* fluorite-type Al2Cu (Fm-3m): GGA-PBE (remark: without LO-TO splitting) highest-frequency Γ mode without LO–TO splitting 271 cm⁻¹
* Mn3Co2Ni7 (P2/m), +0.8% biaxial strain in the (001) plane: MEAM (force field) mean atomic volume 11.4 Å3/atom
* Ga7P6As (Imm2), -2% uniaxial strain along [100]: LDA effective mass of electrons 0.18 m_e
* Ru3Co (P-6m2), -1% biaxial strain in the (0001) plane: GGA-PBEsol (remark: doubtful) DOS near E_F (about ±0.2 eV) 1.178 states/eV per atom, Fermi velocity averaged over the Fermi surface 3.695 10⁵ m/s, strain energy 2.509 meV per atom, average in-plane stress (tensile positive) -6.167 GPa